amorphous phase of In-Ga-Zn-O with 1:3:2 cation stoichiometry, O atom (bonded to 1 In, 1 Ga and 1 Zn; 3.26 Å from the defect) at interstitial H (charge +1; as a hydroxyl; nearest metals Ga at 2.3 Å, Zn at 2.4 Å, Zn at 2.5 Å, Zn at 2.7 Å and Ga at 2.9 Å) / LAK on r2SCAN geometries (remark: such values missed their lab check; a learned potential made the glass; includes a lasting rearrangement of the glass) / quadrupole coupling C_Q of ¹⁷O 5.98 MHz